Computed values

| formula | symmetry | system | functional | result |
|---|---|---|---|---|
| rhombohedral AgCuBa₂ | R3m, No. 160 | - | r2SCAN+SOC | calculated electronic band gap 0.00 eV |
| rhombohedral Ga₆InP₇ | R3m, No. 160 | +2% biaxial strain in the (0001) plane | r2SCAN | strain energy per atom 9.642 meV per atom; mean in-plane stress σ∥ (positive = tensile) 3.552 GPa |
| rhombohedral CuGeAsTe | R3m, No. 160 | - | r2SCAN+SOC | E_f -0.05 eV atom⁻¹ |
| tetragonal SnCdCuAgSe₄ | I-4, No. 82 | - | PET-OMat-S (machine-learned potential) | wavenumber of the lowest-lying optical phonon at the Brillouin zone centre (negative if imaginary) 34.43 cm⁻¹; orientation-averaged phonon thermal conductivity at room temperature 1.805 W/(m K); in-plane (⊥ c) lattice thermal conductivity at room temperature 1.906 W/(m K); lattice thermal conductivity parallel to c (300 K) 1.603 W/(m K); directionally averaged lattice thermal conductivity at room temperature without isotope scattering 1.813 W/(m K) |
| tetragonal Zn₂Pd₂La₄BC | I4/mmm, No. 139 | - | HSE06 | bulk modulus B0 71 GPa |
| spinel CuGa2O4 | Fd-3m | - | PBEsol | net spin moment 0.14 μB/atom |
| orthorhombic Pb₂RbCsCl₆ | Pmn2₁, No. 31 | - | r2SCAN | effective mass of electrons 0.85 m_0 |
| trigonal AlHgSBr | P3m1, No. 156 | on the lattice of HgAlSCl | PET-MAD-S 1.6+D3(BJ) (machine-learned potential) | wavenumber of the lowest-lying optical phonon at the Brillouin zone centre (negative if imaginary) 22.91 cm⁻¹ |
| monoclinic Rb₂GeSeTe | P2₁/m, No. 11 | - | PET-OMat-S (machine-learned potential) | cell volume per atom 42.1 Å³/atom |
| orthorhombic SnSiO₄ | Cmmm, No. 65 | +4.5% shear strain between [001] and [010] | PET-OMat-S (machine-learned potential) | strain energy per atom 4.682 meV per atom; shearing stress (τ) 3.280 GPa |
| tetragonal AlAgSiSe₄ | I-4, No. 82 | - | TASK | hole conductivity effective mass (directional harmonic mean) 1.260 m_0 |
| orthorhombic CdIr₂Y₂ | Immm, No. 71 | - | LAK | density of electronic states g(E) within roughly 0.2 eV on either side of the Fermi level 0.543 states/eV per atom |